{"formula": "monoclinic Pb2Se2VO8Cl", "sg": "P2_1", "case": "P = 6 GPa", "xc": "r2SCAN", "electron band mass [m0]": 1.84}
{"formula": "RuGe", "sg": "P63/mmc", "case": "started as wurtzite", "xc": "LDA", "energy relative to the P213 phase [meV atom⁻¹]": 588.3}